First-principles data

crystal	symmetry	system	method	workfunction [eV]
Hf2Co2H	Cmce	(001) surface plane	DFT-PBEsol	4.08
Zr3TaTc4C4	Pma2	(010) surface plane	DFT (r2SCAN)	4.09
ScNiSi2	Cmcm	(001) surface, no spin	DFT (r2SCAN)	4.44
LuTaRu4Sn2	R-3m	(01-15) surface plane	DFT (r2SCAN)	3.92
Cr3Ni3C	Fd-3m	(100) surface plane	DFT (r2SCAN)	3.96
Mo2Si	I4/mcm	(312) surface plane	DFT (r2SCAN)	4.47
NiPd3Si4	P21/m	(011) surface, no spin	DFT (r2SCAN)	4.75
SnSb4Se4	P-3m1	(0001) surface plane	r2SCAN+rVV10	3.75
BaSrHfFePN2H	P4/nmm	(001) surface plane	DFT (r2SCAN)	1.13
MgV2O5	Cmcm	(011) surface plane	DFT (r2SCAN)	5.14
ScMnCoSi2	P4/nmm	(103) surface plane	DFT (r2SCAN)	4.14
Nb6BiSb	Fmmm	(001) surface plane	DFT (r2SCAN)	3.54
Zr6O2N	Pnnm	(102) surface	DFT (r2SCAN)	2.99
VCrCo2Si2	P2_1/m	(20-1) surface plane	DFT (r2SCAN)	4.39
Mn2Cu	Immm	(110) surface plane	DFT (r2SCAN)	4.58
V2Os2H3	Pbam	(100) surface plane	DFT (r2SCAN)	4.84
Nb4As3	Cmcm	(130) surface plane	DFT (r2SCAN)	3.85
Mn2Co4SiP	P4/mmm	(001) surface plane	DFT (r2SCAN)	3.89
Co5Si3	I4/mcm	(211) surface plane	DFT (r2SCAN)	4.67
Mn4Ni	I4/m	(310) surface	DFT (r2SCAN)	4.24
MnFeAl	P4/mmm	(103) surface plane	DFT (r2SCAN)	4.42
YFe2B2	I4/mmm	(105) surface	DFT (r2SCAN)	3.07
Ba3Pb4Ge2	P-3m1	(0001) surface plane	DFT (r2SCAN)	1.69
SmGdCrNiSi4	Pmmn	(012) surface plane	DFT (r2SCAN)	2.98